1. a free-standing (010) film of 6 cation layers cut from polar orthorhombic (Pca21) Hf0.5Zr0.5O2, polar axis c, Hf and Zr in alternate planes, with 3 H2O taken up on each face per 27 Å² cell: one-shot HSE06 on r2SCAN+rVV10 orbitals and geometries (remark: not checked against measurements; some molecules are loosely bound and turn easily; sensitive to the arrangement of H; the k-mesh can miss a band edge) ionisation potential referenced to the higher of the two faces' vacuum levels 7.22 eV, ionization energy of the surface with the lower vacuum level 7.17 eV, higher-vacuum-level-side electron affinity 1.38 eV, electron affinity (EA) on the lower-vacuum-level side 1.32 eV
2. cubic-derived (Fm-3m) ZrO2 (110) film with 8 layers of metal ions and vacuum on both sides, 3 H2O adsorbed on each surface per 36 Å² cell: r2SCAN+rVV10 (remark: not checked against measurements; the film left that phase as it relaxed, and what it became depends on the search; some molecules are loosely bound and turn easily; sensitive to the arrangement of H; the k-mesh can miss a band edge) ionisation potential referenced to the higher of the two faces' vacuum levels 7.18 eV, ionization energy of the surface with the lower vacuum level 5.92 eV, higher-vacuum-level-side electron affinity 2.64 eV, electron affinity (EA) on the lower-vacuum-level side 1.38 eV